Calculated properties

According to HSE06-D3(BJ)//r2SCAN+rVV10 with a CCSD(T) cluster correction, the reaction GeH3SiH3(g) + H* → GeH3* + SiH4(g) (exchange with a surface group; the molecule's Ge atom gives one of its own H atoms to the leaving group, and takes the surface's) at a surface Ge atom next to Ge on H-covered Si(001)-2×1 (2.36 nm² cell) (remark: not checked against measurements) has a reactant Ead (negative for exothermic adsorption) of -0.49 eV, a ΔE_rxn (separated reactants → separated products) of -0.54 eV, a net energy change for adsorption plus surface reaction, starting from separated reactants and excluding product desorption of -0.74 eV and an energy change on desorption of the product molecule (adsorbed → gas) of 0.21 eV.
At the HSE06-D3(BJ)//r2SCAN+rVV10 with a ωB97M-V cluster correction level, the reaction Si2H6(g) → Si2H5* + H* (dissociative adsorption) at the two atoms of one dimer (bare Si and bare Si) on Si(001)-(2×1):Cl surface, apart from the reacting sites (lateral cell area of 2.36 nm²) (remark: not checked against measurements) shows a pre-reaction adsorption energy, negative when bound of -0.79 eV and a reaction energy from separated reactants to product of -2.52 eV.
According to HSE06-D3(BJ)//r2SCAN+rVV10 with a CCSD(T) cluster correction, the etch step (*O)3SnF + HCl(g) → (*O)2SnClF···*OH (HCl adding across the Sn-O back bond; Sn in place of the reacting Si atom) on α-cristobalite SiO2(101) surface with 4.9 single silanols/nm² (1.63 nm² slab model) (remark: not checked against measurements) has an initial-state adsorption energy Ead (negative for binding) of -0.48 eV and a product energy relative to the separated reactants of -0.92 eV.
At the HSE06-D3(BJ)//r2SCAN+rVV10 with a ωB97M-V cluster correction level, the reaction SiH2Cl2(g) → SiHCl2* + H* (dissociative adsorption) at the two atoms of one dimer (bare Ge and bare Ge) on Ge(001)-(2×1):Cl surface, apart from the reacting sites (lateral cell area of 2.56 nm²) (remark: not checked against measurements) shows a pre-reaction adsorption energy, negative when bound of -0.85 eV and a reaction energy from separated reactants to product of -1.72 eV.
According to ωB97M-V//r2SCAN+rVV10, the reaction N-H* + Hf(NMe2)4 → N-Hf(NMe2)3* + HNMe2 (first ligand exchange) on β-Si3N4(0001) substrate with reactive-site densities of 6.0 NH2/nm² and 6.0 NH/nm² (lateral cell area of 1.50 nm²) (remark: not checked against measurements) has a pre-reaction adsorption energy, negative when bound of -0.96 eV, a ΔE_rxn from the separated reactants to the separated products of -0.79 eV, an E_rxn with the gaseous product still adsorbed, relative to the separated reactants of -0.90 eV and an energy needed to release the adsorbed product into the gas phase of 0.10 eV.